Calculations on Mo substituting for Fe (site 2 of 5) in MnFe5PdNi3 (space group P4mm) (20% Mo) with HSEsol yield a density of states within about 0.4 eV of the Fermi energy of 0.411 states/eV per atom, an electron spin polarization in an energy window around E_F of -32.38 %, a total spin magnetic moment of the cell of 18.93 μB and a maximum atom-resolved spin moment of 3.821 μB. Calculations on a neutral Ag vacancy (14-fold site) in Pd4Ag3Te (space group I4/mmm) (32-atom cell) with r²SCAN yield a density of states within about 0.4 eV of the Fermi energy of 0.423 states/eV per atom. Calculations on a substitutional Y atom (Y(Au)) in Au (1 of 27 replaced) with GGA-PBEsol yield a density of states within about 0.4 eV of the Fermi energy of 0.323 states/eV per atom. With r2SCAN+rVV10, we obtain for a neutral Ni-on-Pd antisite (next to 4 Fe, 2 Ni and 6 Pd) in FePd2Ni (space group P2/m) (32-atom cell) a density of states within about 0.4 eV of the Fermi energy of 0.792 states/eV per atom, an electron spin polarization in an energy window around E_F of -61.61 %, a total spin magnetic moment of the cell of 36.66 μB and a maximum atom-resolved spin moment of 3.289 μB. With GGA-PBEsol, we obtain for Sn substituting for Si (Sn(Si)) in RhSiV6 (space group Pm-3) (1 of 4 replaced) a density of states within about 0.4 eV of the Fermi energy of 1.119 states/eV per atom. With r²SCAN, we obtain for Pt substituting for Co (Pt(Co)) in L12 Co3Ti (space group Pm-3m) (1 of 24 replaced) (remark: doubtful) a density of states within about 0.4 eV of the Fermi energy of 0.723 states/eV per atom, an electron spin polarization in an energy window around E_F of -86.46 %, a total spin magnetic moment of the cell of 22.11 μB and a maximum atom-resolved spin moment of 1.400 μB. With GGA-PBEsol, we obtain for Au substituting for Pd (Au(Pd)) in Ga4Pd3Pt (space group R3) (1 of 12 replaced) a density of states within about 0.4 eV of the Fermi energy of 0.197 states/eV per atom. Calculations on CoGaMo4Se8 (space group F-43m) with GGA-PBEsol yield a density of states within about 0.4 eV of the Fermi energy of 0.518 states/eV per atom, an electron spin polarization in an energy window around E_F of -27.97 % and a maximum atom-resolved spin moment of 0.736 μB. Calculations on Zn substituting for Pt (Zn(Pt)) (next to 3 Ga, 4 Pt and 4 Y) in GaInPt4Y2 (space group P-3m1) (x_Zn = 6.25%) with r²SCAN yield a density of states within about 0.4 eV of the Fermi energy of 0.466 states/eV per atom. Calculations on FeTa3 (space group Pm-3n) with r²SCAN yield a density of states within about 0.4 eV of the Fermi energy of 0.687 states/eV per atom. With r²SCAN, we obtain for neutral antisite Cu on the Pt sublattice (Cu(Pt)) in AlCu2Pt (space group I-4m2) (32 atoms per supercell) a density of states within about 0.4 eV of the Fermi energy of 0.333 states/eV per atom. With GGA-PBEsol, we obtain for Mg3Os6Ta2Ti (space group Cmmm) a density of states within about 0.4 eV of the Fermi energy of 0.736 states/eV per atom, a shear modulus (VRH average) of 98.32 GPa, a Young's modulus E in the Hill approximation of 254.0 GPa, a highest Gamma-point phonon wavenumber of the calculated cell of 350.4 cm^-1, a mixing energy relative to MgTaOs2 and MgTiOs2 in the P4/mmm structure of -3.867 meV per atom and a Hill-averaged Poisson ratio of 0.292.